Simulation summary

Within DSH, monoclinic CaSrC₄N₄S₄ (space group No. 5) is found to have a computed band gap E$_{g}$ of 6.30 eV.
Within DFT-PBEsol, RhIrZrMg (space group F-43m, #216) is found to have a computed band gap E$_{g}$ of 0.00 eV.